DFT results

a model fitted to full electron-phonon transport (PBEsol, on bands fitted to HSE06's, with spin-orbit coupling) gives Cd₃AsI₃ in Pm, no. 6 (carriers: electrons) an optimized power factor S²σ for electron doping (directional mean, model calibrated on full matrix elements) of 4.9 μW/(cm K²).
a model fitted to full electron-phonon transport (PBEsol, on bands fitted to HSE06's) predicts that indium phosphide (carriers: electrons) has an optimized power factor S²σ for electron doping (directional mean, model calibrated on full matrix elements) of 14 μW/(cm K²).
a model fitted to full electron-phonon transport (PBEsol, on bands fitted to HSE06's) predicts that cadmium tin phosphide chalcopyrite (carriers: electrons) has an optimized power factor S²σ for electron doping (directional mean, model calibrated on full matrix elements) of 19 μW/(cm K²).